Computed values

According to DFT (LDA), neutral S on the Se site (S$_\text{Se}$) (site 1 of 5) in ordered TaMoS$_{1.5}$Se$_{2.5}$ (P3m1, trigonal) (48 atoms per supercell) has a D(E) averaged from about 0.4 eV below to about 0.4 eV above E$_F$ of 0.374 states/eV per atom.

According to DFT-r2SCAN, a neutral Y vacancy (V$_\text{Y}$) in NiCoY$_2$B$_2$N$_2$ (P$\bar{4}$m2, tetragonal) (32-atom host supercell, chemical potentials taken from the elemental phases) has a formation enthalpy of 4.62 eV.

According to DFT-r2SCAN, a neutral Mg vacancy (V$_\text{Mg}$) in MoZr$_2$Mg (P4/mmm, tetragonal) (32-atom host supercell, chemical potentials taken from the elemental phases) has a formation enthalpy of 1.66 eV.

According to r2SCAN+D3(BJ), a 2D sheet of MgI$_2$ (R$\bar{3}$m, rhombohedral) (1L nanosheet) has an electron affinity of 2.44 eV.

According to DFT-r2SCAN, neutral Ir on the Rh site (Ir$_\text{Rh}$) in RhIrY$_2$ (P4/mmm, tetragonal) (32-atom host supercell, chemical potentials taken from the elemental phases) has a formation enthalpy of 0.03 eV.

At the DFT-HSE06 level, WScO$_4$ (Cmmm, orthorhombic) shows a calculated band gap of 0.00 eV.

At the DFT-HSE06 level, AuPd$_2$Si$_4$ (R$\bar{3}$m, rhombohedral) shows a D(E) averaged from about 0.2 eV below to about 0.2 eV above E$_F$ of 0.248 states/eV per atom.

At the DFT (LDA) level, a (100) film of Rh2AgSn2 (about 11 Å thick (on the ordered crystal's own axes), with Ir for the outermost Rh) shows a D(E) averaged from about 0.2 eV below to about 0.2 eV above E$_F$ of 0.561 states/eV per atom.

At the MVS level, the (110) facet of Mo$_2$Ti (I4/mmm, tetragonal) (4.4 Å thick layer) shows a WF of 4.51 eV.

According to DFT-r2SCAN, a slab model of the (110) surface of AlCuNiIr (approximately 8 Å thick, with Ga on the outermost Al sites) has a WF of 4.92 eV.

At the r2SCAN+rVV10 level, a sheet of PbBi2Po4 (R-3m) (1 layer) shows a hole eff. mass (directional harmonic avg.) of 0.233 m_e.

According to HSE12s, Ag$_3$ScAs$_2$O$_8$ (C2/m, monoclinic) has a calculated band gap of 3.03 eV.

At the MACE-MPA-0 (machine-learned potential) level, the neutral N self-interstitial (N$_\text{i}$) in ordered In$_{0.4}$Ga$_{0.4}$Al$_{0.2}$N (Cm, monoclinic) (30-atom host supercell, chemical potentials taken from the elemental phases) shows a formation enthalpy of 2.87 eV.

At the DFT-PBEsol level, the (110) facet of FeMn$_4$Ta$_5$ (P4/mmm, tetragonal) (6.4 Å thick layer) shows an average nearest-neighbor distance ⟨d$_{NN}$⟩ of 2.554 Å, an extent of the slab's atomic coordinates along the surface normal of 4.337 Å and a minimum interatomic distance of 2.463 Å.

At the DFT-r2SCAN level, the (100) surface of Y6SiTe3S2 (C2/m) (10.0 Å film) shows an average nearest-neighbor distance ⟨d$_{NN}$⟩ of 2.795 Å, an extent of the slab's atomic coordinates along the surface normal of 9.335 Å and a minimum interatomic distance of 2.635 Å.

At the DFT-PBEsol level, In2Ga6As3PSb4 (Fmm2) shows an energy relative to the composition-weighted average of InGa$_3$P$_2$Sb$_2$ and InGa$_3$As$_2$Sb$_2$ in their P$\bar{4}$m2 forms of 0.262 meV per atom.

According to DFT-HSE06, a neutral Ni vacancy (V$_\text{Ni}$) in ZnNi$_2$Ca$_2$ (Immm, orthorhombic) (40 atoms per supercell) has a D(E) averaged from about 0.4 eV below to about 0.4 eV above E$_F$ of 0.378 states/eV per atom.

According to rev-vdW-DF2, the (0001) facet of Al$_4$Ir$_2$Mn (R$\bar{3}$m, rhombohedral) (20.1 Å thick layer) (remark: doubtful: it includes the strain energy of another functional's geometry) has a specific surface energy of 1.81 J m-2.

At the optPBE-vdW level, Zn replacing Cu (Zn$_\text{Cu}$) in CuRh$_2$Zr (P4/mmm, tetragonal) (1 in every 8 substituted) (remark: doubtful) shows a D(E) averaged from about 0.4 eV below to about 0.4 eV above E$_F$ of 0.743 states/eV per atom.

According to DFT-r2SCAN, a neutral Pt vacancy (V$_\text{Pt}$) (4-fold site) in NiPt$_3$Ca$_2$Ge$_4$ (P$\bar{4}$m2, tetragonal) (30-atom host supercell, chemical potentials taken from the elemental phases) has a formation enthalpy of 1.58 eV.

At the PET-MAD-S 1.6 (machine-learned potential) level, Ta replacing Nb (Ta$_\text{Nb}$) in Nb$_4$Sr$_3$O$_{12}$ (Im$\bar{3}$, cubic) (1 in every 8 substituted) (remark: doubtful) shows a substitution energy of -0.51 eV.

At the DFT-r2SCAN level, a neutral Ni vacancy (V$_\text{Ni}$) (8-fold site) in CuNi$_3$La (Imma, orthorhombic) (30 atoms per supercell) shows an average displacement of first-nearest-neighbor atoms away from the defect site of 0.011 Å and a largest host-atom relaxation distance of 0.192 Å.

At the SOGGA level, the (100) facet of Ru$_3$Nb (I4/mmm, tetragonal) (7.7 Å thick layer) shows a WF of 4.43 eV.

At the r2SCAN+SOC level, La replacing Sr (La$_\text{Sr}$) in Au$_4$Sr$_2$Ge$_3$Sb (C222, orthorhombic) (1 in every 6 substituted) shows a D(E) averaged from about 0.4 eV below to about 0.4 eV above E$_F$ of 0.353 states/eV per atom.

According to SevenNet-l3i5 (machine-learned potential), the (110) facet of Zn$_4$MoTi$_5$ (P4/mmm, tetragonal) (8.9 Å thick layer) has a specific surface energy of 1.37 J m-2.

According to r2SCAN+D3(BJ), SnNbS$_2$Se$_2$ (C2/m, monoclinic) has an average interlayer spacing of 5.954 Å.

At the TM level, RbO8 (C2/m) shows a D(E) averaged from about 0.2 eV below to about 0.2 eV above E$_F$ of 0.369 states/eV per atom.

At the DFT-HSE06 level, LaNiCu11 (P-1) shows a D(E) averaged from about 0.4 eV below to about 0.4 eV above E$_F$ of 0.265 states/eV per atom.

At the HISS level, the (11-20) surface of Ti2GaN (R3m) (4.4 Å film) (remark: doubtful: it includes the strain energy of another functional's geometry) shows a specific surface energy of 2.23 J m-2.

According to optB88-vdW, the (010) facet of RuTaTi$_4$ (C2/m, monoclinic) (6.7 Å thick layer) has a D(E) averaged from about 0.2 eV below to about 0.2 eV above E$_F$ of 1.486 states/eV per atom.

At the r2SCAN+rVV10 level, Hf replacing Zr (Hf$_\text{Zr}$) in NiTi$_2$ZrSi$_4$ (Pm, monoclinic) (1 in every 4 substituted) shows a substitution energy of 0.23 eV.

At the DFT-HSE06 level, the (110) facet of Mn$_3$CrV$_4$ (P4/mmm, tetragonal) (4.0 Å thick layer) shows a calculated band gap of 0.00 eV.